First-principles data

compound, space group, theory, result
SrCaSn2O6, Pmn2_1, rigid-ion Morse (force field), lowest q = 0 optical phonon frequency ν_opt (minus sign if imaginary) 96.43 1/cm
Pb2CdNSb, P4/mmm, PET-OMat-S (machine-learned potential), lowest q = 0 optical phonon frequency ν_opt (minus sign if imaginary) -172.8 1/cm
TlLiHgTe2, I-4m2, r²SCAN, "lowest q = 0 optical phonon frequency ν_opt (minus sign if imaginary) 10.12 1/cm; relative permittivity εr (electronic contribution, averaged over directions) 10.71; mean long-wavelength refractive index 3.272"
Ti4Ru, R-3m, SevenNet-0 (machine-learned potential), lowest q = 0 optical phonon frequency ν_opt (minus sign if imaginary) 64.53 1/cm
Rb2KAs, P6_3/mmc, MACE-MPA-0 (machine-learned potential), lowest q = 0 optical phonon frequency ν_opt (minus sign if imaginary) 41.20 1/cm
HgCdSTe, R3m, vdW-DF2, lowest q = 0 optical phonon frequency ν_opt (minus sign if imaginary) 17.42 1/cm
C8H14O6Se2, P-1, rVV10, lowest q = 0 optical phonon frequency ν_opt (minus sign if imaginary) 55.54 1/cm
Co4CuAl5, P4/mmm, PET-OMat-S (machine-learned potential), lowest q = 0 optical phonon frequency ν_opt (minus sign if imaginary) 96.51 1/cm
LuScH4F2, I4/mmm, SevenNet-l3i5 (machine-learned potential), lowest q = 0 optical phonon frequency ν_opt (minus sign if imaginary) -208.6 1/cm
AuNiGa2, P3m1, PET-OMat-S (machine-learned potential), lowest q = 0 optical phonon frequency ν_opt (minus sign if imaginary) 39.29 1/cm
Sn2H6Cl5SeTa, Cmc21, PET-MAD-S 1.6+D3(BJ) (machine-learned potential), lowest q = 0 optical phonon frequency ν_opt (minus sign if imaginary) 21.23 1/cm
Co6HfGe4, P-6m2, PET-OMat-S (machine-learned potential), lowest q = 0 optical phonon frequency ν_opt (minus sign if imaginary) 68.82 1/cm